Computed values

| crystal | space group | case | method | remark | result |
|---|---|---|---|---|---|
| Ce2NbVO8 | I-4 | - | SevenNet-0 (machine-learned potential) | - | volume 13.2 Å³ per atom |
| hexagonal Li-Fe-Tl compound LiFe₂Tl | P6₃/mmc | - | SevenNet-l3i5 (machine-learned potential) | without LO-TO splitting | maximum zone-center phonon frequency (no LO-TO splitting) 379 1/cm |
| orthorhombic barium strontium titanium oxide Ba₂SrTi₃O₉ | Cmmm | uniaxially strained by -0.75% along [001] | PBE | - | calculated smallest valence-to-conduction band gap at the same k-point 1.923 eV |
| alpha-quartz silica | - | - | WC | doubtful: it includes the strain energy of another functional's geometry | energy per atom referenced to the P6222 structure -22.77 meV/atom |
| trigonal Al₃NPAs | P3m1 | (0001) in-plane biaxial strain of +1% | PBEsol | - | unit cell dimension a 3.697 Å; c-axis length 9.062 Å; crystallographic density Dx 3.109 g cm⁻³; mean nearest-neighbour distance 2.160 Å; distance from arsenic to the closest atom in its first coordination shell 2.370 Å; distance from As to its farthest first-shell neighbor 2.436 Å |
| trigonal MgCdNF | P3m1 | 3 GPa | LDA | doubtful | lowest ω_opt(Γ) (< 0 if imaginary) 69.39 1/cm |
| Sr2TiN2Br2 | I4/mmm | at 10 GPa | PBEsol | - | calculated energy gap 0.17 eV |
| rhombohedral aluminum gallium tungsten oxide Al₃Ga₃WO₁₂ | R3 | 9 GPa | PBE | - | volume 9.5 Å³ per atom |